hybrid DFT (HSE06) predicts that Ga₃Al₃As₄P₂ (P1) (remark: doubtful: it includes the strain energy of another functional's geometry) has an energy relative to the composition-weighted average of GaAlAs₂ and GaAlP₂ in their Cm forms of 1.281 meV per atom.

DFT-LDA gives a neutral Y vacancy in rock-salt YN (Fm-3m) (32-atom cell, Y-rich) (remark: doubtful: it includes the strain energy of another functional's geometry) a formation energy E_f of 9.45 eV.

rev-vdW-DF2 gives NbW₃Se₃S₅ (Pm) a volume per atom of 19.4 Å3/atom.

PW91 predicts that the (100) VSnO₄ surface (Cmmm) (film thickness 6.5 Å) has a calculated electronic band gap of 0.49 eV.

rSCAN predicts that Sn_Bi in CuBiSCl₂ (Cmcm) (Sn doping level: 16.7%) (remark: doubtful: differences from other cells or methods may come from unequal k-meshes, smearings or other settings) has a total spin magnetic moment of the cell of 0.000 μB and a maximum spin magnetic moment on a single atom of 0.000 μB.

PBE+D3(BJ) predicts that rock salt AlAs (Fm3̄m) has an electronic DOS in a window of about ±0.4 eV centered on the Fermi energy of 0.359 states/eV per atom.

DFT (PBE) predicts that the (100) surface of Ti2Mo2CN (Imm2) (4.2 Å film) has a mean nearest-neighbour (NN) spacing of 2.042 angstrom, a slab thickness between the outermost nuclei of 2.883 angstrom and a shortest interatomic distance of 1.986 angstrom.

MACE-MPA-0 (machine-learned potential) gives MgZnSe₂ (P6₃mc) (remark: without LO-TO splitting) a top zone-centre optical mode of 314 1/cm.

PET-MAD-S 1.6 (machine-learned potential) gives V_Sn× in SnCSi₆ (R3m) (32-atom host supercell, chemical potentials taken from the elemental phases) a formation energy E_f of 1.78 eV.

DFT (PBEsol) gives a film with its surfaces parallel to the (100) planes of Ni₂GeSi (≈9 Å thick, Ge → Ti substitution at the outermost Ge sites) an E_vac − EF of 3.78 eV.

DFT (PBEsol) gives the (110) CuZnO₂ surface (Pmma) (film thickness 3.9 Å) a surface energy per unit area of 0.43 J m⁻².

DFT (PBEsol) predicts that the (0001) Pt₃In₂ surface (P6₃/mmc) (film thickness 13.7 Å) has an E_vac − EF of 4.88 eV.

PBE+D3(BJ) predicts that Si₂CGe (R3m) has a volume per atom of 15.8 Å3/atom.

DFT (PBE) gives V_Hf× (next to 6 N) in Hf₃CN₂ (P3̄m1) (24-atom host supercell, chemical potentials taken from the elemental phases) a formation energy E_f of 2.61 eV.

rSCAN predicts that the (100) ZrTiGe₂Si₂ surface (C2) (film thickness 6.6 Å) has an E_vac − EF of 4.23 eV.

DFT (PBE) predicts that the (100) CaSn surface (Cmcm) (film thickness 9.6 Å) has a surface energy per unit area of 0.81 J m⁻².

DFT (PBE) gives Cu_Pt× in CoPtCu₆ (P4/mmm) (cell size N_atoms = 32) (remark: doubtful) an electronic DOS in a window of about ±0.4 eV centered on the Fermi energy of 0.696 states/eV per atom and a spin polarisation of the electronic states near the Fermi level of -54.23 %.

HSE06@PBE predicts that a neutral Se vacancy (site 2 of 3) in Zn2SSe (P3m1) (36-atom cell) has a calculated largest Eg near the Fermi energy of 2.243 eV and a calculated E_LUMO − E_HOMO of 2.243 eV.

PET-OMAD-S (machine-learned potential) gives In₂Ga₄P₃As₃ (Cm) a Hill shear modulus of 35.09 GPa, an aggregate Young's modulus Y (VRH) of 89.36 GPa, a highest Γ-point phonon frequency of the simulation cell of 346.3 1/cm, an energy relative to the composition-weighted average of In₂PAs and Ga₂PAs in their Cm forms of 13.96 meV per atom, a νH of 0.273 and an empirically estimated Vickers hardness of 5.299 GPa.

PET-MAD-S 1.6 (machine-learned potential) gives S_Mo× (site 1 of 2) in NbWMo₂S₈ (Pmm2) (24-atom host supercell, chemical potentials taken from the elemental phases) (remark: doubtful: it includes the strain energy of another functional's geometry) a formation energy E_f of 6.03 eV.

DFT-LDA predicts that a film with its surfaces parallel to the (100) planes of ZrGa₃ (≈10 Å thick, Ga → Cd substitution at the outermost Ga sites) has an electronic DOS in a window of about ±0.2 eV centered on the Fermi energy of 0.640 states/eV per atom.

DFT (PBEsol) predicts that Bi_Te in CdHgSTe (R3m) (substituted fraction x = 1/7) (remark: doubtful) has a total spin magnetic moment of the cell of 0.245 μB and a maximum spin magnetic moment on a single atom of 0.040 μB.

hybrid DFT (HSE06) gives 3C-SiC a calculated largest Eg near the Fermi energy of 2.258 eV and a calculated E_LUMO − E_HOMO of 2.258 eV. When it is measured, the band gap is 2.4 eV (3C, 300 K).

DFT (PBE) predicts that the (110) surface of YCu (Pm-3m) (7.4 Å film) has a mean nearest-neighbour (NN) spacing of 2.929 angstrom, a slab thickness between the outermost nuclei of 4.913 angstrom and a shortest interatomic distance of 2.847 angstrom.

PBE+rVV10L predicts that a freestanding sheet of BiSbTe₃ (R3m) (thickness of 2 layers) (remark: doubtful) has a CBM depth below vacuum of 4.44 eV.

PBEsol+U predicts that the (100) ZrTiO₄ surface (C2/m) (film thickness 15.2 Å) (remark: doubtful: it includes the strain energy of another functional's geometry) has a surface energy per unit area of 1.20 J m⁻².

DFT (PBE) predicts that Cd substituting for Au (next to 4 Bi and 8 Pd) in Pd6Au3In2Bi (Fmmm) (1 in 6) (remark: doubtful: it includes the strain energy of another functional's geometry) has a substitution energy of -0.34 eV.

SevenNet-0 (machine-learned potential) gives In3PAs2 (Imm2) a Hill shear modulus of 19.56 GPa, an aggregate Young's modulus Y (VRH) of 51.45 GPa, a νH of 0.315, an empirically estimated Vickers hardness of 2.954 GPa, a longitudinal sound velocity vl (polycrystalline) of 3.757 km s⁻¹ and a transverse acoustic velocity vT in polycrystalline form of 1.953 km s⁻¹.

r2SCAN+D3(BJ) predicts that Se substituting for S (site 1 of 5) in Mo4S5Te3 (P3m1) (1 in 20) has a substitution energy of 0.33 eV.

DFT (PBE) gives the (001) cubic TaC surface (film thickness 9.0 Å) a mean nearest-neighbour (NN) spacing of 2.142 angstrom, a slab thickness between the outermost nuclei of 6.826 angstrom and a shortest interatomic distance of 2.051 angstrom.

DFT (r2SCAN) predicts that the (010) PdNiSi₂ surface (P2₁/m) (film thickness 10.1 Å) has an electronic DOS in a window of about ±0.2 eV centered on the Fermi energy of 0.338 states/eV per atom.

PBE+D3(BJ) predicts that a sheet of Sb2Se3 (Pnma) (1 layer) has a CBM depth below vacuum of 4.36 eV. When Sb2Se3 (Pnma) is measured, the electron affinity is 4.15 eV.